DFT results

silicon (Si), arsenic–zinc complex (AsSi–ZnSi), charge +1, spin 1, about C3v symmetry, nucleus: Si with 4 Si at 2.35 to 2.36 Å, 7.7 Å from the atom with the most spin, mean of 6 alike | PBEsol on HSE06 geometries (remark: the ground state is unsure; probably depends on the cell's size) | net unpaired spin inside the atomic Voronoi polyhedron: 0.015 electrons